Computed values

Ta5RhPt4 (P4/mmm, No. 123), (101) surface, 8.3 Å slab by DFT-PBEsol => surface energy 3.00 J/m^2
Al6PAs5 (Cm), (010) surface, 6.0 Å film by PET-OMAD-S (machine-learned potential) => surface energy 0.83 J/m^2
K2CdCl4 (C2/m), (100) surface, 22.9 Å film by DFT-PBEsol => surface energy 0.20 J/m^2
La2BiTe (I41/amd, No. 141), (110) surface, 9.2 Å slab by DFT-HSE06 (remark: doubtful: it includes the strain energy of another functional's geometry) => surface energy 0.83 J/m^2
HfOsAs (P-62m), (10-10) surface, 16.9 Å film by DFT-PBEsol => surface energy 2.26 J/m^2
Hf3ZrFe4 (P4/mmm, No. 123), (110) surface, 11.0 Å slab by DFT-PBEsol => surface energy 2.45 J/m^2
RbAuS2 (P4/mbm, No. 127), (100) surface, 15.3 Å slab by r²SCAN+SOC => surface energy 0.22 J/m^2
D019 Fe3Ga, (10-10) surface, 4.4 Å slab by DFT-HSE06 (remark: doubtful: it includes the strain energy of another functional's geometry) => surface energy 1.59 J/m^2
Ti2Se3 (P21/m, No. 11), (010) surface, 5.3 Å slab by GAM (remark: doubtful: it includes the strain energy of another functional's geometry) => surface energy 0.39 J/m^2
Sr3MgIn2 (P4/mmm), (110) surface, 11.5 Å film by N12 (remark: doubtful: it includes the strain energy of another functional's geometry) => surface energy 0.58 J/m^2
ErRu2Si2 (I4/mmm, No. 139), (100) surface, 8.3 Å slab by CHGNet 0.3.0 (machine-learned potential) => surface energy 1.05 J/m^2
marcasite-type osmium ditelluride, (010) surface, 6.4 Å slab by DFT-HSE06 (remark: doubtful: it includes the strain energy of another functional's geometry) => surface energy 1.20 J/m^2